Simulation summary

According to mBEEF, tetragonal ordered Hf₀.₅Ti₀.₅IrCoGa (P4̄m2, #115) has an electronic DOS in a window of about ±0.2 eV centered on the Fermi energy of 0.261 states/eV per atom, a spin polarisation of the electronic states near the Fermi level of 94.37 % and a largest local magnetic moment (spin contribution) of 1.313 Bohr magnetons.